DFT (PBEsol) predicts that ZrNiSi₃ (space group Cmmm, orthorhombic) has a volume of 14.8 Å³/atom.
DFT (r2SCAN) gives AgCdAlTe₃ (space group Cm, monoclinic) a volume of 32.2 Å³/atom.
WC gives CsNa2TaSe3S (space group Cm) (remark: doubtful: it relaxed to a cell whose proportions differ from the given one's by over 8%) a volume of 30.0 Å³/atom.
GAM gives NaCl-type RaO a volume of 24.8 Å³/atom.